Task: estimate the r²SCAN result for the (001) surface of Sc2IrO6 [P42/mnm] (18.7 Å film).
Answer: theoretical band gap E_g 0.00 eV

Task: estimate the r²SCAN result for Pd₂Au₃Sn₂ [C2/m, No. 12].
Answer: lattice parameter along the a axis 9.258 angstrom, cell parameter along the b axis 3.548 angstrom, cell length c 7.826 angstrom, crystallographic density D_x 13.48 g/cm3, average nearest-neighbor distance 2.755 angstrom and β angle of the conventional unit cell 93.60 degrees

Q: What does r²SCAN give for Rh₃Co₄Ti [Pmm2, No. 25] (remark: doubtful)?
A: The mean density of states in a window of roughly ±0.4 eV centred on E_F is 0.979 states/eV per atom, the spin polarization near E_F is -25.19 % and the maximum spin magnetic moment on a single atom is 1.976 Bohr magnetons.

Task: estimate the DFT-LDA result for HfZr₂NbS₈ [C2/m, No. 12].
Answer: mean atomic volume 20.0 Å^3/atom

Q: What does GGA-PBEsol give for Si2GeC2 [Cm]?
A: The formation enthalpy is 0.11 eV per atom.

Q: What does r²SCAN give for Se incorporated on the P sublattice (Se_P) (next to 1 Al and 3 Ga) in Ga₂AlBP₄ [P3m1, No. 156] (1 in every 16 substituted)?
A: The lattice parameter along the a axis is 3.716 angstrom, the cell length c is 12.33 angstrom, the average distance from the dopant site to its 4 nearest neighbors is 2.483 angstrom and the relative change in volume per atom is 1.264 %.

Q: What does r2SCAN+rVV10 give for Co incorporated on the Fe sublattice (Co_Fe) in Bi₂FeAlO₆ [R3̄, No. 148] (1 in every 4 substituted) (remark: not the ground state)?
A: The theoretical widest band gap in the vicinity of the Fermi level is 0.802 eV and the theoretical energy gap between occupied and unoccupied states is 0.802 eV.

Task: estimate the GGA-PBEsol result for the (11-20) surface of Ni2CuAl4 [R3m] (4.1 Å film) (remark: doubtful: the k-mesh, or the interpolation on it, may be too coarse).
Answer: mean density of states in a window of roughly ±0.2 eV centred on E_F 0.614 states/eV per atom

Q: What does rVV10 give for Sb incorporated on the Zr sublattice (Sb_Zr) in ordered Zr₀.₅Ti₀.₅Te₂ [P2/m, No. 10] (1 in every 4 substituted)?
A: The mean density of states in a window of roughly ±0.4 eV centred on E_F is 0.410 states/eV per atom.

Q: What does HISS give for ordered Rb₀.₅K₂.₅P(112̄0) surface [P3m1, No. 156] (8.5 Å thick)?
A: The theoretical band gap E_g is 0.35 eV.

Task: estimate the HSE result for a (110)-cut slab of ordered Rb₀.₂K₀.₈F (parent-cubic {321} orientation, thickness of about 11 Å, with replacement of the outermost potassium by thallium).
Answer: valence band maximum below the vacuum level 6.98 eV

Q: What does GGA-PBEsol give for MoRh₄Pt₄(110) surface [I4/mmm, No. 139] (11.5 Å thick)?
A: The work function is 5.24 eV.

Task: estimate the PET-MAD-S 1.6 (machine-learned potential) result for Sn2AsTe [R3m].
Answer: formation enthalpy -0.08 eV per atom

Task: estimate the HSE result for a (100) film of CaMgBi (about 9 Å thick (on the ordered crystal's own axes), with Sr for the outermost Ca) (remark: doubtful: this k-mesh is coarse for a metal).
Answer: work function 3.46 eV

Task: estimate the GGA-PBEsol result for Mo incorporated on the Cr sublattice (Mo_Cr) in Ta₃CrC₄ [P4/mmm, No. 123] (1 in every 4 substituted).
Answer: mean density of states in a window of roughly ±0.4 eV centred on E_F 0.417 states/eV per atom, spin polarization near E_F 15.67 %, M_tot per cell 4.954 Bohr magnetons and maximum spin magnetic moment on a single atom 1.733 Bohr magnetons

Q: What does GGA-PBEsol give for Mo substituting for W in WTi2SiC4 [P3m1] (1 in 4)?
A: The substitutional energy is -0.07 eV.

Q: What does HSE06+D3(BJ) give for a free-standing 2D crystal of WMo₂S₆ [Cm, No. 8] (2-layer slab)?
A: The theoretical minimum vertical band gap is 1.648 eV and the directional harmonic mean hole mass ⟨1/m_h*⟩⁻¹ is 1.096 m_0.

Q: What does DFT-LDA give for a neutral In vacancy defect (Vac_In) in Mg₉In₂Sn [P4/mmm, No. 123] (24-atom host supercell)?
A: The mean density of states in a window of roughly ±0.4 eV centred on E_F is 0.389 states/eV per atom.

Q: What does WC give for Ir2Rh3 [P21/m]?
A: The mean density of states in a window of roughly ±0.2 eV centred on E_F is 1.140 states/eV per atom.

Q: What does WC give for CaHgI₂(112̄0) surface [R3̄m, No. 166] (15.4 Å thick)?
A: The electron affinity χ is 2.09 eV.

Task: estimate the r2SCAN+SOC result for a neutral Ag vacancy defect (Vac_Ag) (site 2 of 3) in Sr₂Ag₄ZnSn₃ [P4̄m2, No. 115] (30-atom host supercell).
Answer: mean density of states in a window of roughly ±0.4 eV centred on E_F 0.451 states/eV per atom

Task: estimate the r²SCAN result for the (100) surface of Nb6PtGa [I4/mmm] (4.8 Å film).
Answer: average nearest-neighbor distance 2.638 angstrom, height difference between the highest and lowest nuclei in the film 3.100 angstrom and minimum atomic pair distance r_min 2.599 angstrom

Q: What does DFT-LDA give for neutral B at an interstitial site (Bᵢ) in MgGa₅ [C2/m, No. 12] (36-atom host supercell)?
A: The mean density of states in a window of roughly ±0.4 eV centred on E_F is 0.359 states/eV per atom.

Task: estimate the r2SCAN+rVV10 result for Se incorporated on the Si sublattice (Se_Si) in indium pyrosilicate [C2/m, No. 12] (1 in every 6 substituted).
Answer: theoretical widest band gap in the vicinity of the Fermi level 2.896 eV and theoretical energy gap between occupied and unoccupied states 2.896 eV